Calculated properties

Crystal; Space group; Case; Functional; Remark; Result
zinc-blende ZnS; F-43m; Ge on Zn's site, charge 0; r2SCAN; -; "Bader charge of S (mean over 4 atoms 2.6 Å from the defect's centre) -0.94 e; Bader charge of Zn (mean over 11 atoms 3.9 Å from the defect's centre) 0.95 e; Bader charge of S (mean over 4 atoms 4.5 Å from the defect's centre) -0.95 e"
AlN(0001), with three F for every four top Al atoms; -; "S atom (bonded to H and C, and to Al of the surface; donating an H bond to F) of intact adsorbed EtSH, coverage 1.00 per nm²"; r2SCAN on r2SCAN+rVV10 geometries; "the slab has an unscreened polarization field; a bond of the surface opens"; "Bader charge of S (ground state) -0.22 e; Bader charge of S (with the core hole, counting its charge) -0.18 e; adsorbate's gain of Bader electrons with the core hole (which overstates the charge transfer) 0.21"
clean monoclinic ZrO2(-111) surface; -; "S atom (bonded to 2 H, and to Zr of the surface; donating an H bond to O) of intact adsorbed H2S, coverage 0.75 per nm²"; r2SCAN on r2SCAN+rVV10 geometries; at best metastable, as a reacted form is lower; "Bader charge of S (ground state) -0.13 e; Bader charge of S (with the core hole, counting its charge) -0.12 e; adsorbate's gain of Bader electrons with the core hole (which overstates the charge transfer) 0.25"
m-HfO2; -; Zr–S complex (Zr_Hf–S_O), charge +2, on the O site with 3 Hf at 2.04 to 2.14 Å, atom: S with 1 O at 1.71 Å, 1 Zr at 2.50 Å and 4 Hf at 2.51 to 3.34 Å, part of the defect; r2SCAN; -; Bader charge of S (ground state) -0.11 e
pristine Si0.5Ge0.5(100) with buckled dimers in a p(2×2) arrangement; -; S atom (bonded to 2 H, and to Si of the surface) of intact adsorbed H2S, coverage 0.82 per nm²; r2SCAN on r2SCAN+rVV10 geometries; "one random arrangement of the alloy; at best metastable, as a reacted form is lower"; "Bader charge of S (ground state) -0.14 e; Bader charge of S (with the core hole, counting its charge) -0.19 e; adsorbate's gain of Bader electrons with the core hole (which overstates the charge transfer) 0.53"